Calculations on the phosphorus interstitial in AlCo (space group Pm-3m) (another low site, P next to 3 Co and 2 Al, host Co displaced off the lattice sites, 1.03 Å from the nearest ideal Co site) with r2SCAN meta-GGA (remark: run without spin, though r2SCAN would give the crystal moments) yield a vibrational energy ħω of P in the fixed host (lowest of three modes) of 38 meV, a vibrational energy ħω of P in the fixed host (middle of three modes) of 47 meV and a vibrational energy ħω of P in the fixed host (highest of three modes) of 72 meV.